First-principles data

LiNaClBr (space group R3m, No. 160), (0001) plane strained biaxially by +1.5% by DFT (r2SCAN) → mean electronic relative permittivity 2.718
KBa4P3O (space group I4/mcm) by SevenNet-0 (machine-learned potential) → elastic constant C44 9.68 GPa, Poisson's ratio (Hill average) 0.297, longitudinal speed of sound in a polycrystal 3.281 km/s, transverse speed of sound in a polycrystal 1.763 km/s, elastic Debye temperature 188.0 K
PbGeO2 (space group P4mm, No. 99) by LAK → calculated smallest direct gap 2.514 eV
ScIn3O6 (space group R3, No. 146), (0001) plane strained biaxially by +1.6% by DFT (PBE) → strain normal to the (0001) plane -1.526 %
fluorite CdF2 by PET-OMAD-S (machine-learned potential) → longitudinal speed of sound in a polycrystal 4.748 km/s, transverse speed of sound in a polycrystal 2.111 km/s, elastic Debye temperature 301.2 K; vs measured: longitudinal speed of sound 4.829 km/s (fluorite, 295 K, Hill average of single-crystal constants, ultrasonic pulse), transverse speed of sound 2.26 km/s (fluorite, 295 K, Hill average of single-crystal constants, ultrasonic pulse), Debye temperature 328 K
Fe2HgZn4 (space group P2/m) by DFT (PBE) → net magnetic moment 0.00 μB/atom
PbPTe3, freestanding sheet by HSE06@PBE → calculated smallest direct gap 1.621 eV
PdGeO2 (space group R-3m, No. 166), (0001) plane strained biaxially by +1.2% by DFT (PBEsol) → volume 12.2 Å³/atom
GaAlN2 (space group Cm, No. 8), (100) plane strained biaxially by -2.4% by GLLB-SC → calculated band gap 4.63 eV
Zr2TaCo2Si3 (space group Cmc2_1, No. 36), (001) plane strained biaxially by -0.8% by DFT (PBEsol) → longest distance from Zr to its first shell of neighbours 3.398 Å, strain normal to the (001) plane 0.530 %
InBC (space group P6_3/mmc, No. 194) by PET-OMAD-S (machine-learned potential) (remark: without LO-TO splitting) → highest zone-center phonon frequency 972 cm-1
HfSi2GeO8 (space group P-1, No. 2) by DFT-LDA (remark: doubtful: it includes the strain energy of another functional's geometry) → formation energy -2.90 eV/atom